formula  space group  theory  theoretical band gap [eV]
Rb2AgVSe4  Fddd  r2SCAN+rVV10  1.26